Computed values

* gas-phase elimination of the CF<sub>3</sub>⁻ anion from AlH(CF<sub>3</sub>)⁻ to leave AlH: ωB97M-V//ωB97X-D3(BJ) (remark: not checked against measurements) dissociation energy at 0 K 1.89 eV
* pristine (001) facet of monoclinic-phase WO<sub>3</sub>, ordered monolayer of the phosphonic acid C12H24F3O3P (R-PO(OH)2 → RPO3H* + H*, R = 12,12,12-trifluorododecyl, H* on a surface anion): rev-vdW-DF2 (remark: not checked against measurements; a small difference, which magnifies errors; at one density or more, protons moved, so the layer isn't quite the equation's product) reaction energy per added molecule (on going from 1.84 to 3.69 per nm², negative if favourable) -2.9 eV
* NiSrGe<sub>2</sub> in Cmcm, geometry optimized at the r²SCAN level, axis convention c < a < b: HSE product ρλ of resistivity and mean free path (constant mean free path, along a) 14.8 ×10⁻¹⁶ Ω m², product ρλ of resistivity and mean free path (constant mean free path, along b) 21.2 ×10⁻¹⁶ Ω m², product ρλ of resistivity and mean free path (constant mean free path, along c) 10.6 ×10⁻¹⁶ Ω m², product ρλ of resistivity and mean free path (constant mean free path, from the conductivity's mean over directions) 14.3 ×10⁻¹⁶ Ω m²
* gaseous CoI(CO)2, name: dicarbonyliodocobalt: ωB97M-V//ωB97X-D3(BJ) ground-state spin multiplicity 3
* bare C54-TiSi<sub>2</sub>(001) slab, Mo(C6H6)2 adsorbed, lateral cell area 1.57 nm², under 10 Pa of gas: transition-state theory on optB88-vdW//r2SCAN+rVV10 (remark: not checked against measurements; a lower, reacted state exists; a structure isn't fully relaxed; the slab has a lower form) log10 of the equilibrium fractional coverage by the intact molecule, ignoring reactions (250 °C) -3.6
* unsupported 6-cation-layer (010) slab cleaved from ferroelectric o-ZrO<sub>2</sub> (Pca21), polar axis along c, under -3% biaxial strain, clean surfaces: r2SCAN+rVV10 (remark: this method missed its lab check) change from the bulk in the spacing between cation layers 1 and 2 (counted from the face with the higher vacuum level) 11.3 %, change from the bulk in the spacing between cation layers 2 and 3 (counted from the face with the higher vacuum level) 0.4 %, change from the bulk in the spacing between cation layers 3 and 4 (counted from the face with the higher vacuum level) -0.2 %, change from the bulk in the spacing between cation layers 4 and 5 (counted from the face with the higher vacuum level) 0.0 %, change from the bulk in the spacing between cation layers 5 and 6 (counted from the face with the higher vacuum level) 9.7 %
* a-InGaZnO (In:Ga:Zn = 1:3:6) with one O atom replaced by F, fourfold oxygen site, bonds before substitution 1.92 and 1.97 Å to Zn, 2.03 Å to Ga and 2.23 Å to In, ε<sub>F</sub> at the CBM, ½F<sub>2</sub> and ½O<sub>2</sub> as references: HISS (remark: a learned potential made the glass; not checked against measurements; one site in one model; a lower form of another sort isn't counted) formation energy (charge +1) -0.03 eV
* reaction Al(Me-amd)(CH3)2* → Al(CH3)2* + Me-amd* on Al-terminated θ-CuAl2(001), Me-amd: N,N'-dimethylacetamidinate: rev-vdW-DF2 (remark: this method puts whole depositions too far uphill) reaction energy (each species adsorbed separately) 0.34 eV
* amorphous In-Zn mixed oxide with a molar In-to-Zn ratio of 1:3, O atom (bonded to 4 Zn; 2.65 Å from the defect) at interstitial H (charge -1; as a hydroxyl; nearest metals Zn at 2.2 Å, In at 2.4 Å, Zn at 2.5 Å, In at 2.6 Å and Zn at 2.6 Å): LAK on r2SCAN geometries (remark: such values missed their lab check; a learned potential made the glass; it may ionize in a larger cell; metals trap two of the electrons, and in HSE06 such forms are almost never as stable as charge +1; includes a lasting rearrangement of the glass) quadrupole coupling C_Q of ¹⁷O 1.12 MHz
* body-centered tetragonal In: GGA-PBEsol (remark: not checked against measurements) electron-phonon coupling constant λ 0.828, transport electron-phonon coupling constant λ_tr (along a) 0.661, transport electron-phonon coupling constant λ_tr (along c) 0.699, logarithmic average phonon energy ω_log 5.86 meV [expt.: electron–phonon coupling constant = 0.81 (empirical value)]
* gaseous AlBr, name: aluminium monobromide: CCSD(T)//ωB97X-D3(BJ) (remark: not checked against measurements) vertical electron affinity 0.17 eV, adiabatic electron affinity 0.28 eV, anion vertical detachment energy 0.38 eV
* C vacancy close to the SiO<sub>2</sub>/4H-SiC interface, SiO<sub>2</sub> covering both polar faces of the 4H-SiC, 0.6 Å from interface 2 toward the 4H-SiC bulk, C face (000-1) of 4H-SiC in contact with SiO<sub>2</sub>, Si-coordinated site, CN = 4: HSE (remark: one site in one model; the defect moves or rebonds away from this site; this method missed its lab check) vertical level above valence band of 4H-SiC (charge +2 to +1) 2.63 eV, relaxation energy after the vertical transition (charge +2 to +1) 1.22 eV, vertical level above valence band of 4H-SiC (charge +1 to +2) 0.30 eV, relaxation energy after the vertical transition (charge +1 to +2) 1.12 eV, mass-weighted displacement ΔQ between the charge states (+2/+1) 3.2 amu^½ Å
* initially bare cubic TaN(100), after replacing 2.6 N per nm² by O, reaction N(surface) + H2O(g) + 1/2 H2(g) → O(surface) + NH3(g), 0.77 nm² cell: r2SCAN+rVV10 (remark: not checked against measurements; a rebuilt layer, which a real surface needn't reach; r2SCAN+rVV10's magnetism here may be an artefact; the starting surface has a lower form) mean reaction energy (from zero up to this coverage) -1.28 eV, mean reaction energy (from 1.3 per nm² up to this coverage) -1.24 eV
* β-Ga<sub>2</sub>O<sub>3</sub> in C2/m, (C<sub>O</sub> + V<sub>O</sub>) complex, global-minimum configuration found for each charge state: DD-r2SCAN (remark: not checked against measurements) relaxation volume (charge 0) 9.9 Å³, slope of the formation energy with tensile biaxial strain in the (001) plane (charge 0) -178 meV/%, slope of the formation energy with tensile strain under uniaxial stress along [100] (charge 0) -72 meV/%
* a-TiO<sub>2</sub> slab with 4.1 surface OH per nm², reaction MoO2(acac)2 → MoO2(acac)* + acac* (MoO2(acac)2 = bis(acetylacetonato)dioxomolybdenum), 1.46 nm² surface unit cell: ωB97M-V//r2SCAN+rVV10 (remark: r2SCAN+rVV10 missed its lab check on barriers; a higher saddle may lie on the way; a lower, reacted state exists; an unconfirmed saddle; one patch of a glass that a learned potential made) activation barrier (from the adsorbed state) 0.76 eV
* one added water molecule (whole or as two hydroxyls) in amorphous InGaZnO4 of low density (5.24 g/cm³), at a site beside a void where it rests at charge 0 as two hydroxyls, with O bonded to Zn at 2.11 Å, In at 2.19 Å, Zn at 2.23 Å, and O bonded to Zn at 1.95 Å, Zn at 1.95 Å: HISS (remark: a learned potential made the glass; not checked against measurements, and a related check on crystals missed; one site in one model) energy as two hydroxyls less that as the whole molecule -0.26 eV